First-principles data

[PET-OMAD-S (machine-learned potential)] trigonal AlMoN₂ in P3m1: c44 = 18.34 GPa, Poisson's ratio νH in the Hill approximation = 0.414, longitudinal acoustic velocity (polycrystalline average) = 7.163 km s⁻¹, polycrystalline transverse sound velocity = 2.750 km s⁻¹, Debye characteristic temperature from elastic data = 417.2 K
[HSE06@PBE] defect chalcopyrite zinc indium telluride, 3 GPa: computed minimum direct energy gap = 1.484 eV; vs experiment: ZnIn2Te4 (I-4) at ambient pressure: smallest direct gap 1.87 eV (reflectivity)
[HSE06@PBE] cubic In₆AsPO₈ in P23: computed band gap Eg = 0.53 eV
[DFT-PBE] tetragonal Hf₂InAgO₆ in P4/mmm: computed band gap Eg = 0.00 eV
[PBE+D3] BiSbTe3 in R3m: V/N = 33.9 Å³ per atom
[DFT-PBE] orthorhombic Ni₈PtCoFe₂ in Amm2: computed band gap Eg = 0.00 eV
[vdW-DF-cx] CrNbCSi in R3m, -0.8% biaxial strain in the (0001) plane: total magnetic moment per atom = 0.08 μB per atom
[vdW-DF-cx] orthorhombic Fe₂LiNaF₆ in Amm2, spin-restricted: computed minimum direct energy gap = 0.605 eV
[GFN1-xTB (tight binding)] monoclinic Ga₅AlN₆ in Cm: V/N = 12.8 Å³ per atom
[PET-MAD-S 1.6 (machine-learned potential)] ThCr2Si2-type BaRh2As2 in I4/mmm: V/N = 21.5 Å³ per atom
[DFT (LDA)] trigonal Zn₂CaPSb in P3m1 (remark: doubtful: it includes the strain energy of another functional's geometry): formation energy per atom = -0.54 eV per atom
[SevenNet-l3i5 (machine-learned potential)] rhombohedral HgMgS₂ in R3m: c44 = 13.64 GPa, Poisson's ratio νH in the Hill approximation = 0.355, longitudinal acoustic velocity (polycrystalline average) = 3.766 km s⁻¹, polycrystalline transverse sound velocity = 1.786 km s⁻¹, Debye characteristic temperature from elastic data = 204.3 K
[MACE-MPA-0 (machine-learned potential)] beta-tin elemental silicon: ΔE vs. the cubic diamond phase = 283.5 meV per atom
[optB88-vdW] monoclinic Ge₂SiN₄ in Cc, +1.12% [010]/[001] shear strain: electron effective mass m* = 0.31 m₀
[DFT-HSE06] Sc3Ga2AlN6 in P3m1, -1.5% biaxial strain in the (0001) plane: computed band gap Eg = 3.81 eV
[PET-OMat-S (machine-learned potential)] tetragonal SnGeSi₁₄ in P4̄2m, (001) plane strained biaxially by +0.8%: E_strained − E_unstrained = 1.235 meV per atom, average in-plane stress (tensile positive) = 1.145 GPa